Computed values

Formula; Space group; System; Method; Remark; Result
B6Cr5; #65; -; r2SCAN meta-GGA; -; "crystallographic density Dx 6.04 g/cm^3; E_hull (compound itself excluded from the hull) 13 meV atom⁻¹; energy of cohesion 5.35 eV/atom; electronic DOS g(EF) 0.48 per eV per atom"
AlGaN2 (11-20); #156; -; r2SCAN+rVV10; -; surface energy σ 2.43 J m⁻²
NiNbO4; P-1; -; r2SCAN meta-GGA; -; "rigidity modulus 80 GPa; modulus of elasticity 210 GPa"
Ca4Ir3; #220; -; r2SCAN meta-GGA; the magnetic order is undecided; magnetization M 0.14 μB/atom
TbYB4; P6/mmm; (10-12) surface; r2SCAN+rVV10; -; electron work function 3.27 eV
Ga3N4Sc; #63; -; HSE06 hybrid DFT; -; V/N 12.6 Å³ per atom
UBC; I41/amd; -; r2SCAN meta-GGA; -; "crystallographic density Dx 11.83 g/cm^3; E_hull (compound itself excluded from the hull) 25 meV atom⁻¹; energy of cohesion 6.92 eV/atom; electronic DOS g(EF) 0.63 per eV per atom"
Mg3Te4Zn (110); #215; -; r2SCAN+rVV10; -; surface energy σ 0.45 J m⁻²
zircon-type BNbO4; -; -; an optimally tuned hybrid with spin-orbit coupling; -; theoretical band gap 4.65 eV
AgBHg2S4; #31; -; r2SCAN meta-GGA; -; theoretical band gap 0.99 eV
HfV2O6; C2/m; -; r2SCAN+U+rVV10; -; magnetization M 0.00 μB/atom
NiP40Si19Zn20; #1; -; r2SCAN meta-GGA; -; V/N 18.9 Å³ per atom